formula, case, method, remark, result
amorphous In-Zn oxide (In:Zn = 2:1), "O atom (bonded to 2 In and 1 Zn at 2.04 to 2.18 Å), defect-free, quenched sample 4", r²SCAN with semicore states, such values missed their lab check; a learned potential made the glass, ¹⁷O quadrupole coupling constant (C_Q) 3.79 MHz
amorphous In-Zn-O with In:Zn = 5:1, "O atom (bonded to 3 In; 3.77 Å from the defect) at an O vacancy (charge 0; the missing O was bonded to 3 In; nearest metals In at 1.8 Å, In at 1.9 Å, In at 2.4 Å, Zn at 3.0 Å and In at 3.8 Å)", HSE06 on r²SCAN geometries, such values missed their lab check; a learned potential made the glass, ¹⁷O quadrupole coupling constant (C_Q) 4.53 MHz
amorphous Ga-Zn-O with Ga:Zn = 5:1, "O atom (bonded to 2 Ga; to 2 Ga and 1 Zn without the defect; 1.55 Å from the defect) at interstitial H (charge -1; as a hydroxyl; nearest metals Ga at 2.3 Å, Ga at 2.4 Å, Ga at 2.4 Å, Zn at 2.7 Å and Ga at 3.1 Å)", LAK on r²SCAN geometries, such values missed their lab check; a learned potential made the glass; metals trap two of the electrons; includes a lasting rearrangement of the glass, ¹⁷O quadrupole coupling constant (C_Q) 3.81 MHz
amorphous In-Ga-O with In:Ga = 1:5, "O atom (bonded to 1 In and 2 Ga; 3.37 Å from the defect) at interstitial H (charge +1; as a hydroxyl; nearest metals Ga at 2.4 Å, Ga at 2.5 Å, Ga at 2.6 Å, Ga at 3.0 Å and Ga at 3.4 Å)", r2SCAN meta-GGA, such values missed their lab check; a learned potential made the glass, ¹⁷O quadrupole coupling constant (C_Q) 6.45 MHz; asymmetry parameter of the nuclear quadrupole interaction 0.66
a-In–Ga–Zn–O with cation ratio In:Ga:Zn = 1:4:1, "O atom (bonded to 3 In and 1 Ga; 3.23 Å from the defect) at interstitial H (charge -1; as H on metal; nearest metals In at 1.9 Å, Ga at 1.9 Å, Zn at 2.6 Å, Ga at 2.8 Å and Zn at 3.1 Å)", HSE06 on r²SCAN geometries, such values missed their lab check; a learned potential made the glass; usually not the lowest form at this charge; includes a lasting rearrangement of the glass, ¹⁷O quadrupole coupling constant (C_Q) 2.19 MHz
amorphous In-Ga-Zn oxide (In:Ga:Zn = 1:2:1), "O atom (bonded to 1 In and 3 Zn; 3.89 Å from the defect) at interstitial H (charge +1; as a hydroxyl; nearest metals Ga at 2.3 Å, In at 2.6 Å, Ga at 2.8 Å, Ga at 2.8 Å and Ga at 2.9 Å)", r2SCAN meta-GGA, such values missed their lab check; a learned potential made the glass, ¹⁷O quadrupole coupling constant (C_Q) -2.53 MHz; asymmetry parameter of the nuclear quadrupole interaction 0.37
a-In–Ga–Zn–O with cation ratio In:Ga:Zn = 1:3:6, "O atom (bonded to 4 Zn; 3.72 Å from the defect) at an O vacancy holding two H (charge +2; as one H on metal and a hydroxyl; the missing O was bonded to 2 Ga and 1 Zn; nearest metals Ga at 1.8 Å, Ga at 1.9 Å, Zn at 2.6 Å, Zn at 3.2 Å and Ga at 3.4 Å)", r2SCAN meta-GGA, such values missed their lab check; a learned potential made the glass, ¹⁷O quadrupole coupling constant (C_Q) 1.35 MHz; asymmetry parameter of the nuclear quadrupole interaction 0.74
glassy Ga2O3, "O atom (bonded to 3 Ga; 2.44 Å from the defect) at an O vacancy holding one H (charge -1; as H on metal; the missing O was bonded to 3 Ga; nearest metals Ga at 1.9 Å, Ga at 2.0 Å, Ga at 2.2 Å, Ga at 3.0 Å and Ga at 3.2 Å)", LAK on r²SCAN geometries, such values missed their lab check; a learned potential made the glass; metals trap two of the electrons, ¹⁷O quadrupole coupling constant (C_Q) 4.12 MHz
a-In–Ga–Zn–O with cation ratio In:Ga:Zn = 2:3:1, "O atom (bonded to 1 In and 2 Ga; 2.60 Å from the defect) at an O vacancy (charge +2; the missing O was bonded to 3 In and 1 Ga; nearest metals In at 2.4 Å, In at 2.4 Å, In at 2.5 Å, Ga at 2.6 Å and Ga at 2.6 Å)", HSE06 on r²SCAN geometries, such values missed their lab check; a learned potential made the glass; includes a lasting rearrangement of the glass, ¹⁷O quadrupole coupling constant (C_Q) 5.78 MHz
glassy InGaZnO4, "O atom (bonded to 2 In and 2 Zn; 3.22 Å from the defect) at an O vacancy with one H 3.5 Å away (charge -1; as H on metal; the missing O was bonded to 3 In and 1 Ga; the metals nearest to the vacant site are In at 1.6 Å, In at 1.8 Å, In at 2.2 Å, Zn at 3.5 Å and Ga at 3.6 Å)", HSE06 on r²SCAN geometries, "such values missed their lab check; a learned potential made the glass; metals trap two of the electrons, and in HSE06 such forms are almost never as stable as charge +1", ¹⁷O quadrupole coupling constant (C_Q) -2.55 MHz
a-In–Ga–Zn–O with cation ratio In:Ga:Zn = 3:2:1, "O atom (bonded to 3 In at 2.04 to 2.12 Å), defect-free, quenched sample 5", r²SCAN with semicore states, such values missed their lab check; a learned potential made the glass, ¹⁷O quadrupole coupling constant (C_Q) 4.76 MHz
amorphous Ga-Zn oxide (Ga:Zn = 1:1), "O atom (bonded to 1 Ga and 3 Zn; 3.48 Å from the defect) at an O vacancy (charge +2; the missing O was bonded to 2 Ga and 1 Zn; nearest metals Zn at 2.1 Å, Ga at 2.1 Å, Ga at 2.5 Å, Ga at 3.1 Å and Ga at 3.7 Å)", r2SCAN meta-GGA, such values missed their lab check; a learned potential made the glass; includes a lasting rearrangement of the glass, ¹⁷O quadrupole coupling constant (C_Q) -3.10 MHz; asymmetry parameter of the nuclear quadrupole interaction 0.75